CoSi [Pnma], -1.2% biaxial strain in the (001) plane by DFT-PBEsol => wavenumber of the lowest-lying optical phonon at the Brillouin zone centre (negative if imaginary) 140.7 1/cm
Hg$_5$S$_4$Se [I-4] by PET-OMAD-S (machine-learned potential) => wavenumber of the lowest-lying optical phonon at the Brillouin zone centre (negative if imaginary) 22.56 1/cm